Simulation summary

## trigonal Al3Pd2 (space group P-3m1, #164), free-standing (11-20) nanofilm (thickness 1.05 nm), 5-atomic-layer-thick film
PBEsol on rescaled r2SCAN geometries results
remark: this method missed its lab check on elements' work functions
WF: 4.78 eV

## rutile SnO2 (space group P42/mnm), Fe on Sn's site, net spin 3 μB at charge +1 and 4 μB at charge 0
r2SCAN results
generalised configuration coordinate offset ΔQ between the +1 and 0 charge states: 1.41 amu^½ Å
ΔR_max between charge states +1 and 0: 0.11 angstrom

## tetragonal W2N (space group I41/amd, #141), free-standing (100) nanofilm (thickness 0.64 nm), 3-atomic-layer film with current flowing along [010] at 300 K
PBEsol on rescaled r2SCAN geometries results
remark: not checked against measurements
G_ball/W (ΔEF = -0.2 eV): 5.04 G₀/nm
G_ball/W (ΔEF = -0.1 eV): 5.90 G₀/nm
G_ball/W (ΔEF = +0.1 eV): 5.18 G₀/nm
G_ball/W (ΔEF = +0.2 eV): 5.86 G₀/nm

## F on O's site in amorphous In-Ga-Zn oxide (In:Ga:Zn = 3:1:2), mean over sites, Fermi level at the conduction band minimum, against ½F2 and ½O2
HISS results
remark: a learned potential made the glass; not checked against measurements; some sites trap no further electrons
energy of formation for charge state +1: -0.77 eV

## zincblende SiC, silicon-site silver, neutral charge state, spin magnetic moment 3 μB
PBEsol (partly with r2SCAN force constants) + T-matrix results
remark: not checked against measurements; leaves out scattering by the defect's spin or reorientation; from a small supercell, whose images affect the defect strongly
lowest frequency of resonant phonon scattering, identified from phase shifts, sharp or broad: 3.7 THz

## solid Na(C10H20O5)(hfac) (C10H20O5 has SMILES C1COCCOCCOCCOCCO1), molecular crystal, space group P-1, 2 formula units per primitive cell, an ordered model of a disordered crystal
PBE0-D4//rev-vdW-DF2 results
remark: the same calculation in rev-vdW-DF2 missed its lab check on differences between like compounds; melting and decomposition are ignored; this method overstates metal-organics' vapor pressures, on average over tenfold
log10(p_vap/Pa) at 25 °C: -1.5
log10(p_vap/Pa) at 125 °C: 3.6
log10(p_vap/Pa) at 175 °C: 5.3
log10(p_vap/Pa) at 225 °C: 6.6
sublimation temperature T_sub at a vapour pressure of 1 mmHg: 362 K

## layered hexagonal phase of GaN containing calcium at 4.17% and germanium at 4.17% of the cation sites, constrained to stay flat, no applied stress, one SQS realization with cell contents Ga44Ca2Ge2N48
LDA results
remark: not checked against measurements
cell parameter a: 3.309 angstrom
c-axis lattice constant: 4.638 angstrom

## unsaturated As bond with As, Ga and In back-bonds, one each, near the interface of Al2O3 on As-terminated In0.5Ga0.5As(001), 1.4 Å into the In0.5Ga0.5As from interface 2, the lower As-terminated (001) face of In0.5Ga0.5As against Al2O3, total charge 0, reaction: As-H → H in one of that atom's back bonds
r2SCAN results
remark: one path at one site in one model; the bonds that change differ from those named; not checked against measurements
energy of the transition state relative to the neutral passivated site alone: 0.86 eV
energy of the final state relative to the neutral passivated site alone: -0.49 eV

## amorphous indium zinc oxide with an atomic In:Zn ratio of 1:3, O atom (of those within 4 Å) whose 1s level changes most at an O vacancy (charge +2)
r2SCAN with half a core hole results
remark: such values missed their lab check; a learned potential made the glass; some sites include a lasting rearrangement of the glass
O K-edge onset (σ = 0.25 Mb, 1 eV broadening, calibrated to expt. ZnO peak, avg. of 34 sites): 531.37 eV
O K-edge XANES onset energy (minimum across 34 sites, 0.25 Mb cross-section criterion, 1 eV broadening, energy scale aligned with the measured ZnO peak): 530.68 eV
maximum O K-edge absorption onset over 34 sites (cross-section threshold 0.25 Mb, 1 eV broadening, calibrated to the measured ZnO peak): 531.89 eV
site-to-site variation in the oxygen K-edge onset (1σ, 34 sites): 0.29 eV
mean O K-edge leading-edge position at 0.25 Mb for the 8 sites with 2 In and 2 Zn in the first coordination shell (1 eV broadening, calibrated to the experimental ZnO peak position): 531.30 eV
mean O K-edge leading-edge position at 0.25 Mb for the 14 sites with 1 In and 3 Zn in the first coordination shell (1 eV broadening, calibrated to the experimental ZnO peak position): 531.53 eV

## cubic ZnCu (space group Pm-3m, #221), [111] tensile deformation with full transverse and shear relaxation
r2SCAN results
volumetric strain at a tensile strain of 1%: 0.6 %
volumetric strain at a tensile strain of 2.5%: 1.5 %

## decomposition of surface-bound CH3NH2 to surface-bound CH3 and NH2 on aluminum-terminated NiAl(100)
harmonic transition-state theory on r2SCAN+rVV10//rev-vdW-DF2 results
remark: the same calculation in rev-vdW-DF2 missed its lab check on barriers
log10 of the forward rate coefficient in s⁻¹ at 200 °C: -6.1
log10 of the forward rate coefficient in s⁻¹ at 300 °C: -2.7
log10 of the forward rate coefficient in s⁻¹ at 400 °C: -0.3
common logarithm of the rate constant of the back reaction in s⁻¹ per site, at 300 °C and unit coverages: -19.2
log10 of the fraction of gas-phase collisions with the surface that lead to reaction at 300 °C: -6.0

## Pca2_1 ZrO2 (001) slab in vacuum (6 cation layers), polar along c, 1×2 in-plane supercell, 2 ion pairs adsorbed (OH⁻ on the positive side, H⁺ on the negative side), 2 substitutional samarium on zirconium sites and 1 oxygen vacancy per 53 Å² supercell, dopants in the cation plane nearest the negative polar surface
r2SCAN on r2SCAN+rVV10 geometries results
remark: the same calculation in r2SCAN+rVV10 missed its lab check; the doped film is only metastable with the dopants in the middle; includes a rearrangement of a face with the dopants in the middle
ΔE_seg from the slab center, negative if favorable: -0.370 eV per Sm